Compound	Symmetry	Case	Method	Remark	Result
Ga1 In1 O4 Zn1	-	recoiling O atom, layered Ga/Zn-ordered structure (b < a < c), PKA bonded to 2 Ga and 2 Zn, 182-atom supercell, 0 K, recoil about 3° off a bond axis, directed away from that neighbour, 62° from aiming at any bonded neighbour, 102° from the c axis, passing 1.0 Å from the O atom 4.2 Å ahead, one trajectory after a 15.7 eV recoil	DFT-r2SCAN	not checked against measurements; may be off, as a trajectory didn't conserve energy well; may depend on the k-points and the cell's size	trajectory maximum of E_pot − E_pot(perfect crystal) 11.64 eV
diamond (C)	-	Be–B defect pair (Be_C–B_C), charge 0, spin 1/2, about Cs symmetry, nucleus: B with 3 C at 1.53 to 1.54 Å and 1 Be at 2.03 Å, part of the defect, 2.82 Å from the atom with the most spin	DFT-HSE06	probably depends on the cell's size	¹¹B quadrupolar coupling constant C_Q 5.09 MHz; nuclear quadrupole coupling asymmetry η 0.04; spin density integrated over the atom's Voronoi cell -0.002 electrons; integrated p spin density inside the atomic PAW sphere 0.002 electrons
H2O* → OH* + H* on Ru(10-15) precovered with 5.9 C2H5/nm²	-	supercell area of 1.35 nm²	rev-vdW-DF2	the layer has a lower arrangement that the search missed; the search may have missed a lower arrangement of the layer	TS O···H distance (bond cleavage) 1.33 Å; rigid-slab imaginary frequency at the first-order saddle point, given as a positive number 1199 cm^-1; transition-state net Bader charge of the adsorbate -0.30 e; zero-point energy contribution to the forward activation barrier -0.18 eV
polar orthorhombic HfO2	Pca21, no. 29	O–Si defect pair (O_i–Si_Hf), charge -1, spin 1/2, about C1 symmetry, nucleus: Si with 6 O at 1.75 to 2.00 Å, part of the defect, 1.76 Å from the atom with the most spin	PBEsol on HSE06 geometries	this charge is never the stable one; the electron may be partly the host's own	spin density integrated over the atom's Voronoi cell 0.000 electrons
Si0.5Ge0.5(100)-(2×1), with one Cl on each dimer atom	-	etch step (*Si)GeCl3 + *Si-Cl → *Si-*Si + GeCl4(g), where the two that stay were already bonded before the step (GeCl4 leaving, with a neighbour's Cl; once the site has reacted with 2 HCl), at the Ge that starts bonded to Cl at 2.15, Cl at 2.16, Cl at 2.16 and Si at 2.45 Å, whose 2.45 Å bond breaks, 1.22 nm² cell	rev-vdW-DF2//r2SCAN+rVV10	r2SCAN+rVV10 missed its lab check on barriers; a higher saddle may lie on the way; includes the strain of a crowded layer; may include the relief of strain in an etched pit; one random arrangement of the alloy; the saddle covers only part of the step	reverse barrier from the adsorbed products 0.06 eV
OH/4H-SiC(0001) (1 ML, Si on-top sites)	-	band of the Si-O stretch of OH bonded to Si (the lower in wavenumber of 2 such; 6 modes per cell) at the reacting site before the step O-H* + Hf(NMe2)4 → O-Hf(NMe2)3* + HNMe2, 1.0 nm² surface cell	r2SCAN+rVV10	an idealized termination	harmonic vibrational frequency (intensity-weighted average) 856 cm^-1; harmonic frequency with H replaced by D 854 cm^-1
HfAl2O5 with an amorphous structure	-	reaction Al-O + H2 → Al-H + H-O of one molecule with one Al-O bond, lowest value found among bonds of this type	r2SCAN+rVV10	barely checked against measurements; a learned potential made the glass; probably about 0.2 eV too low, to judge by coupled cluster on molecules; the search is unsure in glasses with a metal; includes a lasting rearrangement of the glass	ΔE‡ (relative to the separated gas molecule and glass) 0.72 eV
Si3H8 adsorbed on the silicon-terminated (112) face of tetragonal MoSi2 already covered with 6.5 bromine atoms per square nanometer	-	supercell area of 1.24 nm²	rev-vdW-DF2	the surface itself rearranges; the layer has a lower arrangement that the search missed	longest intra-adsorbate Si-H bond length 1.50 Å; intra-adsorbate Si–Si bond length 2.35 Å
reaction of Ti(OH)2I2 with H2O to form Ti(OH)3I and HI in the gas phase	-	-	ωB97X-D3(BJ)	-	ΔS_rxn at 298 K and 1 bar 4.8 J/(mol K); change in zero-point energy on reaction -10.0 kJ/mol
BaTiO3 perovskite (1 W_Ti + 1 Ba vacancy per 8 f.u.)	-	most stable ordering found, relaxed to zero stress, space group R3m, pc axes ordered a ≤ b ≤ c, single domain at 0 K, clamped lattice	DFT-PBEsol	the same calculation in r2SCAN+rVV10 missed its lab check; the cell is polar, so this may be a frozen ferroelectric's response	directionally averaged static relative permittivity ε_r 108; static dielectric constant along a 108; static dielectric constant along b 108; static dielectric constant along c 108
interstitial H near the interface of HfO2/SiO2 on Si(001)	-	2.8 Å deep in a-SiO2 beyond interface no. 3 (second interface of SiO2 with HfO2), attached to 1 O at charge state +1, to 1 Hf at charge state -1	DFT-r2SCAN	one site in one model; shallow levels aren't counted	stable charge state at the Si VBM 1 e; stable charge q with the Fermi energy at the bottom of the Si conduction band -1 e
N1 Nb2	P-31m, no. 162	dissolved Cd, chemical potentials bounded by the elemental phases or spontaneous vacancy formation, competing compounds not considered	RPBE on r2SCAN geometries	the same calculation in r2SCAN missed its lab check	activation energy for Nb-vacancy-mediated diffusion at equilibrium under Nb-rich conditions, referenced to the most stable site 5.56 eV; Q (V_Nb mechanism, equilibrium, N-rich, from the most stable site) 4.34 eV